Computed values

At the PBE level, α-Si3N4 [P31c] (-0.5% biaxial strain in the (0001) plane) shows a lattice parameter along the a axis of 7.770 Å, a lattice constant c of 5.676 Å, a ρ_calc of 3.140 g cm⁻³, an average nearest-neighbor distance ⟨dNN⟩ of 1.736 Å, a distance from nitrogen to the closest atom in its first coordination shell of 1.731 Å and a first-shell N bond distance (max.) of 1.759 Å. In experiments on unstrained Si3N4 (α, P31c), a = 7.758, c = 5.623 Å (single crystal) and the density is 3.2 g/cm³ (ceramic, hot pressed).
At the PBE+D3(BJ) level, trigonal TaMoS2Se2 [P3m1, No. 156] (at 4.5 GPa) shows a lattice parameter along the a axis of 3.244 Å, a lattice constant c of 11.86 Å, a ρ_calc of 7.668 g cm⁻³, an average nearest-neighbor distance ⟨dNN⟩ of 2.459 Å, a distance from sulfur to the closest atom in its first coordination shell of 2.401 Å and a first-shell S bond distance (max.) of 2.432 Å.
At the PBE level, monoclinic ordered CdS0.5Se0.5 [Cm, No. 8] shows a lattice parameter along the a axis of 22.30 Å, a lattice constant b of 4.292 Å, a lattice constant c of 7.000 Å, a ρ_calc of 4.994 g cm⁻³, an average nearest-neighbor distance ⟨dNN⟩ of 2.599 Å and a lattice parameter β (conventional cell) of 90.00 deg.
At the PBE+D3(BJ) level, trigonal ordered W0.25Mo0.75S1.75Se0.25 [P3m1, No. 156] ([1-100] axis strained uniaxially by -3%) shows a lattice parameter along the a axis of 3.100 Å, a lattice constant c of 24.42 Å, a ρ_calc of 6.217 g cm⁻³, an average nearest-neighbor distance ⟨dNN⟩ of 2.389 Å, a distance from sulfur to the closest atom in its first coordination shell of 2.372 Å and a first-shell S bond distance (max.) of 2.411 Å.
According to r2SCAN, monoclinic ordered In0.5Ga0.5P0.5Sb0.25As0.25 [Pm, No. 6] (Pm ordered phase, 46% dissimilar pairs) has a lattice parameter along the a axis of 6.846 Å, a lattice constant b of 4.153 Å, a lattice constant c of 7.216 Å, a ρ_calc of 5.081 g cm⁻³ and an average nearest-neighbor distance ⟨dNN⟩ of 2.473 Å.
At the PBEsol level, trigonal Ga2AlAsSb2 [P3m1, No. 156] shows a lattice parameter along the a axis of 4.220 Å, a lattice constant c of 10.35 Å, a ρ_calc of 5.046 g cm⁻³ and an average nearest-neighbor distance ⟨dNN⟩ of 2.549 Å.
At the PBEsol level, rhombohedral YSc4N5 [R-3m, No. 166] ((10-10) biaxial strain, ε = +1.6%) shows a lattice parameter along the a axis of 3.209 Å, a lattice constant c of 40.01 Å, a ρ_calc of 4.675 g cm⁻³, an average nearest-neighbor distance ⟨dNN⟩ of 2.261 Å, a distance from yttrium to the closest atom in its first coordination shell of 2.362 Å and a first-shell Y bond distance (max.) of 2.378 Å.
According to PBEsol, Pb2TiNbO6 [P4/mmm] has a lattice parameter along the a axis of 3.982 Å, a lattice constant c of 7.960 Å, a ρ_calc of 8.569 g cm⁻³, an average nearest-neighbor distance ⟨dNN⟩ of 2.131 Å, a distance from niobium to the closest atom in its first coordination shell of 1.991 Å and a first-shell Nb bond distance (max.) of 2.004 Å.
At the PBE level, a sheet of MgAu2SiS4 shows a lattice parameter along the a axis of 6.428 Å, a lattice constant b of 7.706 Å, an average nearest-neighbor distance ⟨dNN⟩ of 2.245 Å and a thickness d from the bottommost to the topmost atom of 5.000 Å.
According to PBE+U, monoclinic Gd3CoAu [C2/m, No. 12] has a lattice parameter along the a axis of 14.16 Å, a lattice constant b of 3.742 Å, a lattice constant c of 9.937 Å and a lattice parameter β (conventional cell) of 106.9 deg.
According to r2SCAN+D3(BJ), monoclinic Mo3ReS4Te4 [Pm, No. 6] has a lattice parameter along the a axis of 5.950 Å, a lattice constant b of 3.287 Å, a lattice constant c of 13.09 Å, a ρ_calc of 7.226 g cm⁻³, an average nearest-neighbor distance ⟨dNN⟩ of 2.519 Å and a lattice parameter β (conventional cell) of 93.02 deg.
According to r2SCAN, orthorhombic Cd2HgSTe2 [Imm2, No. 44] ([001] axis strained uniaxially by +1.6%) has a lattice parameter along the a axis of 4.481 Å, a lattice constant b of 4.482 Å, a lattice constant c of 19.13 Å, a ρ_calc of 6.160 g cm⁻³, an average nearest-neighbor distance ⟨dNN⟩ of 2.715 Å and a distance from tellurium to the closest atom in its first coordination shell of 2.817 Å.